Relaxed structures from a DFT study of CuBe (Pm-3m); in shear on (112) along [-1-11]

They can include metastable forms, forms that only their symmetry keeps from distorting, and reference structures, such as a clean host or a free molecule. Many lattices were held, and may come from another functional.

The crystal (CuBe), relaxed in r2SCAN with its shear strain held at 1.4% and its other strains free:
{"group": "C2/m", "cell": {"a": 3.758, "b": 3.766, "c": 2.695, "beta": 90.09}, "sites": [["Be", "2d", 0, 0.5, 0.5], ["Cu", "2a", 0, 0, 0]]}

The crystal (CuBe), relaxed in r2SCAN with its shear strain held at 3.5% and its other strains free:
{"group": "C2/m", "cell": {"a": 3.727, "b": 3.748, "c": 2.731, "beta": 90.18}, "sites": [["Be", "2d", 0, 0.5, 0.5], ["Cu", "2a", 0, 0, 0]]}

The crystal (CuBe), relaxed in r2SCAN with its shear strain held at 7% and its other strains free:
{"group": "C2/m", "cell": {"a": 3.68, "b": 3.716, "c": 2.794, "beta": 90.28}, "sites": [["Be", "2d", 0, 0.5, 0.5], ["Cu", "2a", 0, 0, 0]]}

The crystal (CuBe), relaxed in r2SCAN with its shear strain held at 10.5% and its other strains free:
{"group": "C2/m", "cell": {"a": 3.634, "b": 3.684, "c": 2.858, "beta": 90.3}, "sites": [["Be", "2d", 0, 0.5, 0.5], ["Cu", "2a", 0, 0, 0]]}

The crystal (CuBe), relaxed in r2SCAN with its shear strain held at 14% and its other strains free:
{"group": "C2/m", "cell": {"a": 3.59, "b": 3.653, "c": 2.923, "beta": 90.27}, "sites": [["Be", "2d", 0, 0.5, 0.5], ["Cu", "2a", 0, 0, 0]]}

The crystal (CuBe), relaxed in r2SCAN with its shear strain held at 17.5% and its other strains free:
{"group": "C2/m", "cell": {"a": 3.547, "b": 3.625, "c": 2.988, "beta": 90.26}, "sites": [["Be", "2d", 0, 0.5, 0.5], ["Cu", "2a", 0, 0, 0]]}

The crystal (CuBe), relaxed in r2SCAN with its shear strain held at 12.25% and its other strains free:
{"group": "C2/m", "cell": {"a": 3.612, "b": 3.669, "c": 2.89, "beta": 90.29}, "sites": [["Be", "2d", 0, 0.5, 0.5], ["Cu", "2a", 0, 0, 0]]}

The crystal (CuBe), relaxed in r2SCAN with its shear strain held at 21% and its other strains free:
{"group": "C2/m", "cell": {"a": 3.503, "b": 3.604, "c": 3.052, "beta": 90.23}, "sites": [["Be", "2d", 0, 0.5, 0.5], ["Cu", "2a", 0, 0, 0]]}

The crystal (CuBe), relaxed in r2SCAN with its shear strain held at 24.5% and its other strains free:
{"group": "C2/m", "cell": {"a": 3.46, "b": 3.583, "c": 3.116, "beta": 90.17}, "sites": [["Be", "2d", 0, 0.5, 0.5], ["Cu", "2a", 0, 0, 0]]}

The crystal (CuBe), relaxed in r2SCAN with its shear strain held at 28% and its other strains free:
{"group": "C2/m", "cell": {"a": 3.413, "b": 3.573, "c": 3.176, "beta": 90.13}, "sites": [["Be", "2d", 0, 0.5, 0.5], ["Cu", "2a", 0, 0, 0]]}

The crystal (CuBe), relaxed in r2SCAN with its shear strain held at 26.25% and its other strains free:
{"group": "C2/m", "cell": {"a": 3.437, "b": 3.577, "c": 3.147, "beta": 90.15}, "sites": [["Be", "2d", 0, 0.5, 0.5], ["Cu", "2a", 0, 0, 0]]}

The crystal (CuBe), relaxed in r2SCAN with its shear strain held at 31.5% and its other strains free:
{"group": "C2/m", "cell": {"a": 3.36, "b": 3.576, "c": 3.232, "beta": 90.07}, "sites": [["Be", "2d", 0, 0.5, 0.5], ["Cu", "2a", 0, 0, 0]]}

The crystal (CuBe), relaxed in r2SCAN with its shear strain held at 35% and its other strains free:
{"group": "Cmmm", "cell": {"a": 3.302, "b": 3.591, "c": 3.284}, "sites": [["Be", "2c", 0, 0.5, 0.5], ["Cu", "2a", 0, 0, 0]]}

The crystal (CuBe), relaxed in r2SCAN with its shear strain held at 28.6% and its other strains free:
{"group": "C2/m", "cell": {"a": 3.404, "b": 3.572, "c": 3.186, "beta": 90.12}, "sites": [["Be", "2d", 0, 0.5, 0.5], ["Cu", "2a", 0, 0, 0]]}

The crystal (CuBe), relaxed in r2SCAN with its shear strain held at 30.34% and its other strains free:
{"group": "C2/m", "cell": {"a": 3.378, "b": 3.573, "c": 3.214, "beta": 90.09}, "sites": [["Be", "2d", 0, 0.5, 0.5], ["Cu", "2a", 0, 0, 0]]}

The crystal (CuBe), relaxed in r2SCAN with its shear strain held at 29.19% and its other strains free:
{"group": "C2/m", "cell": {"a": 3.396, "b": 3.572, "c": 3.196, "beta": 90.11}, "sites": [["Be", "2d", 0, 0.5, 0.5], ["Cu", "2a", 0, 0, 0]]}

The crystal (CuBe), relaxed in PBEsol with its shear strain held at 1.4% and its other strains free:
{"group": "C2/m", "cell": {"a": 3.748, "b": 3.756, "c": 2.688, "beta": 90.08}, "sites": [["Be", "2d", 0, 0.5, 0.5], ["Cu", "2a", 0, 0, 0]]}

The crystal (CuBe), relaxed in PBEsol with its shear strain held at 3.5% and its other strains free:
{"group": "C2/m", "cell": {"a": 3.718, "b": 3.737, "c": 2.725, "beta": 90.17}, "sites": [["Be", "2d", 0, 0.5, 0.5], ["Cu", "2a", 0, 0, 0]]}

The crystal (CuBe), relaxed in PBEsol with its shear strain held at 7% and its other strains free:
{"group": "C2/m", "cell": {"a": 3.671, "b": 3.705, "c": 2.787, "beta": 90.27}, "sites": [["Be", "2d", 0, 0.5, 0.5], ["Cu", "2a", 0, 0, 0]]}

The crystal (CuBe), relaxed in PBEsol with its shear strain held at 10.5% and its other strains free:
{"group": "C2/m", "cell": {"a": 3.625, "b": 3.674, "c": 2.851, "beta": 90.3}, "sites": [["Be", "2d", 0, 0.5, 0.5], ["Cu", "2a", 0, 0, 0]]}

The crystal (CuBe), relaxed in PBEsol with its shear strain held at 14% and its other strains free:
{"group": "C2/m", "cell": {"a": 3.581, "b": 3.643, "c": 2.916, "beta": 90.28}, "sites": [["Be", "2d", 0, 0.5, 0.5], ["Cu", "2a", 0, 0, 0]]}

The crystal (CuBe), relaxed in PBEsol with its shear strain held at 17.5% and its other strains free:
{"group": "C2/m", "cell": {"a": 3.538, "b": 3.616, "c": 2.98, "beta": 90.27}, "sites": [["Be", "2d", 0, 0.5, 0.5], ["Cu", "2a", 0, 0, 0]]}

The crystal (CuBe), relaxed in PBEsol with its shear strain held at 21% and its other strains free:
{"group": "C2/m", "cell": {"a": 3.494, "b": 3.594, "c": 3.044, "beta": 90.24}, "sites": [["Be", "2d", 0, 0.5, 0.5], ["Cu", "2a", 0, 0, 0]]}

The crystal (CuBe), relaxed in PBEsol with its shear strain held at 24.5% and its other strains free:
{"group": "C2/m", "cell": {"a": 3.45, "b": 3.575, "c": 3.107, "beta": 90.18}, "sites": [["Be", "2d", 0, 0.5, 0.5], ["Cu", "2a", 0, 0, 0]]}

The crystal (CuBe), relaxed in PBEsol with its shear strain held at 28% and its other strains free:
{"group": "C2/m", "cell": {"a": 3.403, "b": 3.566, "c": 3.167, "beta": 90.14}, "sites": [["Be", "2d", 0, 0.5, 0.5], ["Cu", "2a", 0, 0, 0]]}

The crystal (CuBe), relaxed in PBEsol with its shear strain held at 22.75% and its other strains free:
{"group": "C2/m", "cell": {"a": 3.472, "b": 3.584, "c": 3.075, "beta": 90.21}, "sites": [["Be", "2d", 0, 0.5, 0.5], ["Cu", "2a", 0, 0, 0]]}

The crystal (CuBe), relaxed in PBEsol with its shear strain held at 31.5% and its other strains free:
{"group": "C2/m", "cell": {"a": 3.351, "b": 3.567, "c": 3.224, "beta": 90.08}, "sites": [["Be", "2d", 0, 0.5, 0.5], ["Cu", "2a", 0, 0, 0]]}

The crystal (CuBe), relaxed in PBEsol with its shear strain held at 28.88% and its other strains free:
{"group": "C2/m", "cell": {"a": 3.391, "b": 3.564, "c": 3.182, "beta": 90.12}, "sites": [["Be", "2d", 0, 0.5, 0.5], ["Cu", "2a", 0, 0, 0]]}

The crystal (CuBe), relaxed in PBEsol with its shear strain held at 29.75% and its other strains free:
{"group": "C2/m", "cell": {"a": 3.378, "b": 3.564, "c": 3.196, "beta": 90.11}, "sites": [["Be", "2d", 0, 0.5, 0.5], ["Cu", "2a", 0, 0, 0]]}

The crystal (CuBe), relaxed in RPBE with its shear strain held at 1.4% and its other strains free:
{"group": "C2/m", "cell": {"a": 3.825, "b": 3.833, "c": 2.744, "beta": 90.08}, "sites": [["Be", "2d", 0, 0.5, 0.5], ["Cu", "2a", 0, 0, 0]]}

The crystal (CuBe), relaxed in RPBE with its shear strain held at 3.5% and its other strains free:
{"group": "C2/m", "cell": {"a": 3.794, "b": 3.814, "c": 2.781, "beta": 90.18}, "sites": [["Be", "2d", 0, 0.5, 0.5], ["Cu", "2a", 0, 0, 0]]}

The crystal (CuBe), relaxed in RPBE with its shear strain held at 7% and its other strains free:
{"group": "C2/m", "cell": {"a": 3.746, "b": 3.783, "c": 2.844, "beta": 90.28}, "sites": [["Be", "2d", 0, 0.5, 0.5], ["Cu", "2a", 0, 0, 0]]}

The crystal (CuBe), relaxed in RPBE with its shear strain held at 10.5% and its other strains free:
{"group": "C2/m", "cell": {"a": 3.699, "b": 3.751, "c": 2.909, "beta": 90.3}, "sites": [["Be", "2d", 0, 0.5, 0.5], ["Cu", "2a", 0, 0, 0]]}

The crystal (CuBe), relaxed in RPBE with its shear strain held at 14% and its other strains free:
{"group": "C2/m", "cell": {"a": 3.655, "b": 3.72, "c": 2.976, "beta": 90.28}, "sites": [["Be", "2d", 0, 0.5, 0.5], ["Cu", "2a", 0, 0, 0]]}

The crystal (CuBe), relaxed in RPBE with its shear strain held at 17.5% and its other strains free:
{"group": "C2/m", "cell": {"a": 3.61, "b": 3.692, "c": 3.041, "beta": 90.27}, "sites": [["Be", "2d", 0, 0.5, 0.5], ["Cu", "2a", 0, 0, 0]]}

The crystal (CuBe), relaxed in RPBE with its shear strain held at 12.25% and its other strains free:
{"group": "C2/m", "cell": {"a": 3.677, "b": 3.735, "c": 2.942, "beta": 90.29}, "sites": [["Be", "2d", 0, 0.5, 0.5], ["Cu", "2a", 0, 0, 0]]}

The crystal (CuBe), relaxed in RPBE with its shear strain held at 21% and its other strains free:
{"group": "C2/m", "cell": {"a": 3.565, "b": 3.671, "c": 3.106, "beta": 90.25}, "sites": [["Be", "2d", 0, 0.5, 0.5], ["Cu", "2a", 0, 0, 0]]}

The crystal (CuBe), relaxed in RPBE with its shear strain held at 24.5% and its other strains free:
{"group": "C2/m", "cell": {"a": 3.519, "b": 3.653, "c": 3.169, "beta": 90.19}, "sites": [["Be", "2d", 0, 0.5, 0.5], ["Cu", "2a", 0, 0, 0]]}

The crystal (CuBe), relaxed in RPBE with its shear strain held at 22.75% and its other strains free:
{"group": "C2/m", "cell": {"a": 3.543, "b": 3.661, "c": 3.138, "beta": 90.22}, "sites": [["Be", "2d", 0, 0.5, 0.5], ["Cu", "2a", 0, 0, 0]]}

The crystal (CuBe), relaxed in RPBE with its shear strain held at 31.5% and its other strains free:
{"group": "C2/m", "cell": {"a": 3.416, "b": 3.649, "c": 3.287, "beta": 90.08}, "sites": [["Be", "2d", 0, 0.5, 0.5], ["Cu", "2a", 0, 0, 0]]}

The crystal (CuBe), relaxed in RPBE with its shear strain held at 28% and its other strains free:
{"group": "C2/m", "cell": {"a": 3.471, "b": 3.644, "c": 3.231, "beta": 90.14}, "sites": [["Be", "2d", 0, 0.5, 0.5], ["Cu", "2a", 0, 0, 0]]}

The crystal (CuBe), relaxed in RPBE with its shear strain held at 35% and its other strains free:
{"group": "Cmmm", "cell": {"a": 3.355, "b": 3.667, "c": 3.338}, "sites": [["Be", "2c", 0, 0.5, 0.5], ["Cu", "2a", 0, 0, 0]]}
